tetragonal intermetallic MnFe₂PdNi₂ [P4/mmm] was studied in DFT-PBEsol (remark: without LO-TO splitting), where its maximum zone-center phonon frequency (no LO-TO splitting) equals 280 cm⁻¹. Ti3IrRh2 [P4/mmm] was studied in DFT-PBEsol (remark: without LO-TO splitting), where its maximum zone-center phonon frequency (no LO-TO splitting) equals 282 cm⁻¹. trigonal molybdenum manganese aluminum carbide Mo₃MnAl₂C₂ [P3m1] was studied in DFT-PBEsol (remark: without LO-TO splitting), where its maximum zone-center phonon frequency (no LO-TO splitting) equals 683 cm⁻¹. hexagonal Ta₄GaGeC₂ [P6̄m2] was studied in SevenNet-l3i5 (machine-learned potential) (remark: without LO-TO splitting), where its maximum zone-center phonon frequency (no LO-TO splitting) equals 558 cm⁻¹. rhombohedral intermetallic Ta₃W₃Mo [R3m] was studied in MACE-MPA-0 (machine-learned potential) (remark: without LO-TO splitting), where its maximum zone-center phonon frequency (no LO-TO splitting) equals 209 cm⁻¹. hexagonal yttrium platinum aluminum silicide Y₃PtAl₃Si₂ [P6̄2m] was studied in PET-OMAD-S (machine-learned potential) (remark: without LO-TO splitting), where its maximum zone-center phonon frequency (no LO-TO splitting) equals 340 cm⁻¹. tetragonal manganese aluminum silicide MnAlSi [I4mm] was studied in DFT-PBEsol (remark: without LO-TO splitting), where its maximum zone-center phonon frequency (no LO-TO splitting) equals 501 cm⁻¹. Within DFT-r2SCAN, monoclinic intermetallic Ca₃Mg₂Ga₄ [C2/m] (remark: without LO-TO splitting) is found to have a maximum zone-center phonon frequency (no LO-TO splitting) of 269 cm⁻¹.